DFT results

r²SCAN+U run on Mg9Mo3O16 (P2) (remark: the magnetic order is undecided) finished: max. atomic moment = 1.08 Bohr magnetons, magnetic polarization J = 0.00 T, energy change from FM to the most stable non-FM ordering = -6 meV per magnetic atom
HSE06 run on AcO3Y (Pnma) finished: magnetic moment per atom = 0.00 μB/atom
r²SCAN, against HSE06's band edges run on AgSe2Y (Pnma), As_Se defect finished: donor level below the CBM = 2.54 eV, EA − EV = 0.75 eV, trap depth of the deepest defect level, relative to the nearest band edge = 0.75 eV, defect emission peak energy = 1.66 eV, classical carrier capture barrier ΔEb = 2.08 eV
r2SCAN run on F2Mg3Nb4O12 (C2/c), (010) slab finished: ionisation energy = 8.28 eV